Computed values

| Crystal | Symmetry | Case | Theory | Surface energy [J/m2] |
|---|---|---|---|---|
| TiNiAl2 | P4/mmm | (110) face, t_film = 4.0 Å | DFT (PBEsol) | 1.9 |